{"formula": "baddeleyite-type HfO2", "case": "Ni(i) center, charge +3, spin 1/2, about C1 symmetry, nucleus: O with 1 Ni at 1.83 Å and 3 Hf at 2.18 to 2.28 Å, 1.83 Å from the atom with the most spin", "xc": "DFT-HSE06", "principal ¹⁷O hyperfine value (smallest in size) [MHz]": 2.92, "principal ¹⁷O hyperfine value (middle in size) [MHz]": -7.31, "principal ¹⁷O hyperfine value (largest in size) [MHz]": -9.43, "core-polarization part of the isotropic ¹⁷O hyperfine coupling [MHz]": -3.93}